Calculations on a Ge vacancy near the interface of HfO2/SiO2 on Si0.75Ge0.25(001) strained to Si (7.3 Å into the Si0.75Ge0.25 from interface 4, the lower (001) face of Si0.75Ge0.25 against SiO2, at a site bonded to 1 Ge + 3 Si) with HSE06 (remark: one site in one model; one charge is only metastable; a nearby site is lower; a lower state of another sort isn't counted; the defect moves or rebonds away from this site; not converged with the cell's size; this method missed its lab check; includes rebonding) yield a position of the vertical +1 → 0 level above the top of the valence band of Si0.75Ge0.25 of 0.33 eV, a relaxation energy after the vertical transition from charge +1 to 0 of 0.37 eV, a position of the vertical 0 → +1 level above the top of the valence band of Si0.75Ge0.25 of -0.23 eV, a relaxation energy after the vertical transition from charge 0 to +1 of 0.19 eV and an offset ΔQ of the potential energy minima in the configuration coordinate diagram, +1/0 of 10.1 amu^½ Å.
Calculations on N on Si's site near the interface of pseudomorphic Si0.75Ge0.25 on Si(001) (0.3 Å deep on the Si side of interface 1, 4 Si bonds at the site) with HSE06 (remark: one site in one model; this method missed its lab check) yield a position of the vertical 0 → -1 level above the top of the valence band of Si0.75Ge0.25 of 0.80 eV, a relaxation energy after the vertical transition from charge 0 to -1 of 0.19 eV, a position of the vertical -1 → 0 level above the top of the valence band of Si0.75Ge0.25 of 0.32 eV, a relaxation energy after the vertical transition from charge -1 to 0 of 0.29 eV and an offset ΔQ of the potential energy minima in the configuration coordinate diagram, 0/-1 of 2.2 amu^½ Å.